First-principles data

Within binary-encounter-Bethe (BEB) theory on Hartree-Fock orbitals with an ωB97M-V threshold, gaseous benzotriazole (remark: not checked against measurements) is found to have an electron energy at the peak of the ionization cross section of 80 eV.
the oxo-transfer reaction RuO4 + CO → RuO3 + CO2 in the gas phase was studied in ωB97M-V//ωB97X-D3(BJ) (remark: this method missed its lab check on activation energies; spin-contaminated; a far lower saddle may exist), where its activation enthalpy at 298 K (from separated reactants, singlet path) equals 107.7 kJ/mol.
MoOCl4 adsorbed on a full inhibitor layer of bis(dimethylamino)dimethylsilane (bound by SiMe2(NMe2)2 + H* → SiC4H12N* + C2H7N; 1.8 per nm²) on amorphous Al2O3 with 7.2×10¹⁴ OH/cm² (1.11 nm² slab cell, gas phase at 10 Pa) was studied in transition-state theory on optB88-vdW//r2SCAN+rVV10 (remark: not checked against measurements; one patch of a glass that a learned potential made; the slab has a lower form; with estimated vibrations), where its log10 of the equilibrium fractional coverage by the intact molecule, ignoring reactions (400 °C) equals -6.7.
Within r2SCAN-D4/SMD//B3LYP-D4, the Si–Si bond-breaking reaction in H2O solution between the F⁻ anion and an edge SiHF-Si unit of the H-saturated Si10 cage representing a silicon (100) facet (explicit solvation by 3 further H2O, 1 mol dm⁻³ etchant, by an associative mechanism) (remark: this method missed its lab check; no saddle was found, so a constrained structure stands in for it) is found to have a Gibbs energy of the second transition state relative to the separated reactants (Si-Si breaks, 25 °C) of 47.9 kJ/mol.
A Si atom (bonded to 2 H and Si, and to O of the surface) of intact adsorbed Si2H6 on hydroxylated monoclinic HfO2(-111), with 2.3 terminal OH and 2.3 bridging OH per nm² (coverage 0.76 per nm²) was studied in r2SCAN ΔSCF on r2SCAN+rVV10 geometries (remark: its lab check passed, but had no case like this), where its core-level Si 2p3/2 binding energy (from the vacuum level of the adsorbate-free surface, calibrated to one measured line) equals 105.72 eV.
Within PBEsol (partly with r2SCAN force constants) + T-matrix and Boltzmann transport, an interstitial F atom (F_{i}) in zinc indium gallium oxide ZnInGaO4 in R3m (ordered model, q = -1, n_def = 1×10²⁰ cm⁻³, without phonon-carrier scattering) (remark: the same calculation in r2SCAN missed its lab check on dopants that give free carriers; the defect's scattering is probably a little low; the real, disordered material conducts heat much less well) is found to have a mean phonon-defect scattering rate (0.5 THz) of 0.031 ns⁻¹, a mean phonon-defect scattering rate (1 THz) of 0.50 ns⁻¹, a mean phonon-defect scattering rate (1.5 THz) of 2.8 ns⁻¹, a mean phonon-defect scattering rate (2 THz) of 18 ns⁻¹, a mean phonon-defect scattering rate (3 THz) of 34 ns⁻¹ and a mean phonon-defect scattering rate (4 THz) of 48 ns⁻¹.
Within transition-state theory on ωB97M(2)//PBE0-D3(BJ) with Lindemann falloff, the gas-phase reaction Sc(Me-amd)3 → Sc(Me-amd)2(CH3) + CH3NCNCH3 (Me-amd: N,N'-dimethylacetamidinate) (remark: the same calculation in ωB97M-V missed its lab check on main-group rates; the saddle lies below the separated products; a bond opens before this saddle, over an unknown barrier) is found to have a log10 of an upper bound on the rate constant in s⁻¹ (300 °C, in 100 Pa of N2) of -9.5.
Hf(CH3)2Cp2 adsorbed on Hf/N-terminated HfN(100) was studied in rev-vdW-DF2 (remark: this method missed its lab check on binding energies; the program warned about an electronic state), where its harmonic free energy of adsorption at 10 Pa (200 °C) equals 0.28 eV, its harmonic free energy of adsorption at 10 Pa (300 °C) equals 0.55 eV and its harmonic free energy of adsorption at 10 Pa (400 °C) equals 0.82 eV.